Simulation summary

Within ωB97M-V//ωB97X-D3(BJ), the oxidative addition reaction IrCl3 + CH4 → IrH(CH3)Cl3 in the gas phase (remark: this method missed its lab check on activation energies; part of the path wasn't followed, so the barrier may be higher; strong spin-orbit coupling is left out) is found to have a TS enthalpy at 298 K relative to the separated reactants, triplet path of 32.6 kJ mol⁻¹. Within PBE0-D3(BJ)//ωB97X-D3(BJ) (ωB97X-V for some structures), the gas-phase ligand exchange Mo(N(CH3)2)4 + Si2H6 → MoH(N(CH3)2)3 + CH3N(CH3)SiH2SiH3 (remark: not checked against measurements) is found to have a H(TS) − H(separated reactants) at 298 K for triplet step 2 of 2 of 31.2 kJ mol⁻¹. the gas-phase ligand exchange Pt(acac)2 + SiCl4 → Pt(acac)Cl + SiCl3OC(CH3)(CHC(CH3)(O)) (acac: acetylacetonate) was studied in r2SCAN-D4//ωB97X-D3(BJ) (remark: not checked against measurements), where its enthalpy change at 298 K from the separated reactants to the singlet activated complex of step 1 of 2 equals 125.3 kJ mol⁻¹. Within PBE0-D3(BJ)//ωB97X-D3(BJ), the gas-phase ligand exchange Ti(CH3)2Cp2 + AlCl3 → Ti(CH3)2CpCl + AlCpCl2 (remark: not checked against measurements; a lower saddle may exist) is found to have an enthalpy change at 298 K from the separated reactants to the singlet activated complex of step 2 of 2 of 8.8 kJ mol⁻¹. the gas-phase oxidative addition of HBr to Pt(CH$_{3}$)$_{2}$(CO) to form PtH(CH$_{3}$)$_{2}$Br(CO) was studied in r2SCAN-D4//ωB97X-D3(BJ) (remark: the same calculation in ωB97M-V missed its lab check on activation energies; part of the path wasn't followed, so the barrier may be higher), where its enthalpy of the singlet transition state relative to the separated reactants at 298 K equals -49.7 kJ mol⁻¹. the gas-phase formation of WOClF$_{3}$ and BCl$_{2}$F from WOF$_{4}$ and BCl$_{3}$ via ligand exchange was studied in r2SCAN-D4//ωB97X-D3(BJ) (remark: not checked against measurements), where its enthalpy change at 298 K from the separated reactants to the singlet activated complex of step 1 of 2 equals 2.7 kJ mol⁻¹. the gas-phase ligand exchange Co(acac)2 + AlH(CH3)2 → CoH(acac) + Al(acac)(CH3)2 (acac: acetylacetonate) was studied in ωB97M-V//ωB97X-D3(BJ) (remark: not checked against measurements), where its enthalpy of TS 1 of 2 at 298 K relative to the separated reactants, quartet surface equals -85.7 kJ mol⁻¹. Within ωB97M-V//ωB97X-D3(BJ), IrF$_{6}$ + PH$_{3}$ → Ir(PH$_{2}$)F$_{5}$ + HF (gas-phase protonolysis) (remark: this method missed its lab check on activation energies; strong spin-orbit coupling is left out) is found to have an enthalpy of TS 2 of 2 at 298 K relative to the separated reactants, quartet surface of 8.2 kJ mol⁻¹. RhH(CO)$_{4}$ + SiH$_{3}$N(CH$_{3}$)$_{2}$ → Rh(N(CH$_{3}$)$_{2}$)(CO)$_{4}$ + SiH$_{4}$ (ligand exchange, gas phase) was studied in ωB97M-V//ωB97X-D3(BJ) (remark: not checked against measurements; DFT didn't confirm the whole path; part of the path wasn't followed, so the barrier may be higher), where its enthalpy of the singlet transition state relative to the separated reactants at 298 K equals 182.1 kJ mol⁻¹. the gas-phase oxidative addition Ru(acac)2(CO) + HI → RuH(acac)2I(CO) (acac: acetylacetonate) was studied in PW6B95-D3(BJ)//ωB97X-D3(BJ) (remark: the same calculation in ωB97M-V missed its lab check on activation energies), where its enthalpy change at 298 K from the separated reactants to the singlet activated complex of step 2 of 2 equals 20.4 kJ mol⁻¹. Within r2SCAN-D4//ωB97X-D3(BJ), the oxidative addition reaction RhCl(PF3) + GeH4 → RhH(GeH3)Cl(PF3) in the gas phase (remark: the same calculation in ωB97M-V missed its lab check on activation energies; a lower saddle may exist) is found to have a H(TS) − H(separated reactants) at 298 K for triplet step 2 of 2 of -5.0 kJ mol⁻¹. the gas-phase oxidative addition of HBr to W(CO)$_{5}$ to form WHBr(CO)$_{5}$ was studied in ωB97M-V//ωB97X-D3(BJ) (remark: this method missed its lab check on activation energies; part of the path wasn't followed, so the barrier may be higher), where its enthalpy change at 298 K from the separated reactants to the singlet activated complex of step 2 of 2 equals -58.0 kJ mol⁻¹.